Computed values

At the MACE-MPA-0+D3(BJ) (machine-learned potential) level, Sr2TiSnO6 in Pmm2, orthorhombic shows a formation energy from the elements of -2.9 eV/atom.
According to GW (G0W0@PBE), Ba3Sc2Bi4 in C2/m (-0.75% biaxial strain in the (100) plane) has a computed min. direct gap of 1.142 eV.
At the LAK level, HfNbF6 in Fm-3m, cubic (+1% biaxial strain parallel to (111)) shows a N(E) within ~0.2 eV of EF of 1.384 states/eV per atom.
According to MACE-MPA-0 (machine-learned potential), V3Al in P4/mmm, tetragonal has an elastic stiffness coefficient c44 of 65.48 GPa, a Hill-averaged Poisson ratio of 0.338, a speed of sound (longitudinal, polycrystalline) of 6.419 km s⁻¹, a S-wave velocity of the polycrystalline material of 3.172 km s⁻¹ and a ΘD (elastic) of 442.3 K.
At the HSE06 level, Ni7AuSn8 in P-3m1, trigonal shows a N(E) within ~0.4 eV of EF of 0.364 states/eV per atom, a polycrystalline shear modulus in the Voigt-Reuss-Hill approximation of 47.19 GPa, a polycrystalline Young's modulus (Hill) of 125.3 GPa, an elastic stiffness coefficient c11 of 164.8 GPa, an elastic stiffness coefficient c12 of 107.9 GPa and an elastic stiffness coefficient c13 of 85.80 GPa.
Experiment gives PbS (halite, Fm-3m) an electron mass of 0.16 m_e. At the r²SCAN+rVV10 level, PbS in Cmcm, orthorhombic shows an electron effective mass m* of 0.24 m0.
According to r2SCAN, Y2Co5P2 in P4/mmm has a N(E) within ~0.2 eV of EF of 0.409 states/eV per atom, a spin polarisation of the electronic states near the Fermi level of 13.70 % and a largest on-site spin moment of 1.394 Bohr magnetons.
At the rev-vdW-DF2 level, NOBrF4 in I4cm (at 1 GPa) shows a computed min. direct gap of 1.590 eV.